Calculated properties

InN(0001) with adsorbed H, reaction GaCl(g) + H* → GaHCl* (insertion in a surface bond) at a surface In atom, H on three top atoms in four, 1.30 nm² cell by r²SCAN+rVV10 => Ga-In bond length of the newly formed bond in the product 2.63 angstrom, Ga-H bond length of the newly formed bond in the product 1.54 angstrom